Simulation summary

an adlayer of iPr-dad on Al/Ni-terminated NiAl(110) (1.64 nm² cell, iPr-dad: 1,4-diisopropyl-1,4-diazabutadiene) was studied in rev-vdW-DF2, where its work function (0.6 per nm²) equals 4.12 eV, its mean Bader charge per adsorbate (0.6 per nm²) equals -1.28 e, its work function (1.2 per nm²) equals 3.62 eV, its mean Bader charge per adsorbate (1.2 per nm²) equals -1.31 e, its work function (1.8 per nm²) equals 3.29 eV and its mean Bader charge per adsorbate (1.8 per nm²) equals -1.36 e.